Simulation summary

With RPBE, we obtain for the (0001) surface of LiNiGe (P63/mmc) a RPBE adsorption energy of H of 0.13 eV. With r²SCAN, we obtain for GaSiCN (Pmc21) a crystallographic density D_x of 4.79 g/cm^3 and a cohesive energy E_c of 5.46 eV per atom. With r²SCAN+rVV10, we obtain for Ba2La8Al2BiO3Te (Cmmm) a γ (most stable face and termination) of 0.41 J m-2 and a Φ (lowest-energy face, lowest-energy termination) of 1.85 eV. With r²SCAN+rVV10, we obtain for MnHf3Se7 (R-3) a shear modulus G of 19 GPa and a modulus of elasticity of 51 GPa. With r²SCAN+U, we obtain for Mg3Mo7O24 (No. 7) a ΔH_f of -2.13 eV per atom. With a search for surface states (r²SCAN+rVV10), we obtain for Ag2BeSiSe2S2 (No. 1) (remark: may differ on a face or cut of like energy; a learned potential puts a cut that couldn't be used 0.12 J/m² lower) a calculated in-gap extent of unoccupied surface states below the bulk CBM of 0.00 eV, a calculated extent of occupied surface states into the band gap of 0.11 eV and a calculated portion of the bandgap spanned by surface states of 0.11 eV. Calculations on ε-Bi2O3 (Pccn) with HSE yield a calculated electronic band gap of 3.20 eV. In experiments on Bi2O3 (phase not stated), the band gap is 2.8 eV (300 K, direct). Calculations on CsNi30Sn6Te12 (Cmmm) with r²SCAN+rVV10 yield an average volume per atom of 20.4 Å³ per atom. Calculations on Pb2GeO6 (No. 60) with SCAN yield a ΔH_f of -1.16 eV per atom. With r²SCAN, we obtain for La2Ta2C3 (No. 12) an average volume per atom of 16.2 Å³ per atom. Calculations on the Bi6ThTcO8(NO3)8(010) surface (No. 8) with r²SCAN+rVV10 (remark: perhaps lowered by a distortion) yield a surface energy σ of 0.49 J m-2. With r²SCAN+rVV10, we obtain for arsenic(III) selenide (No. 11) a ΔH_f of -0.11 eV per atom. Measurements on As2Se3 (phase not stated) find a formation enthalpy of -24.5 kcal/mol (298 K). With r²SCAN+rVV10, we obtain for Mg3SeS2 (No. 71) a shear modulus G of 55 GPa and a modulus of elasticity of 132 GPa. Calculations on the AgAuScInO4(10-17) surface (No. 160) with r²SCAN+rVV10 yield a surface energy σ of 1.15 J m-2. With HSE, we obtain for Ca2HgSn (No. 225) a calculated minimum direct band gap of 0.18 eV and a calculated band gap in the presence of spin-orbit coupling of 0.05 eV. With r²SCAN, we obtain for Mo2Pd (No. 11) a ΔH_f of 0.03 eV per atom. Calculations on Sc24Mg8B32F3 (No. 156) with r²SCAN yield a bulk elastic modulus of 111 GPa. Calculations on LiH2AsO4 (C2/m) with r²SCAN+D4 yield a crystallographic density D_x of 3.67 g/cm^3 and an E_compound − E_competing phases of 28 meV atom⁻¹. With learned potential, on a structure that it relaxed and DFT didn't, we obtain for the Ta4Ru5(001) surface (No. 139) (slab: large) a machine-learning force field (MLFF) adsorption energy ΔE_ads of H at a geometry relaxed only with the MLFF of -0.41 eV. Calculations on Ba6Hf3O10(O2)2 (No. 12) with r²SCAN+rVV10 yield an average volume per atom of 16.1 Å³ per atom. With r²SCAN+D4, we obtain for AlAsSe3 (No. 12) a magnetic moment per atom of 0.00 Bohr magnetons per atom. With r²SCAN, we obtain for the (4-3-11) surface of Nb6Tc7Al (R-3) a surface energy σ of 3.10 J m-2. Calculations on ZrRhAl2 (No. 63) with r²SCAN yield an average volume per atom of 16.8 Å³ per atom. Calculations on Hf2Zr5B4N4 (No. 160) with r²SCAN yield a calculated electronic band gap of 0.00 eV.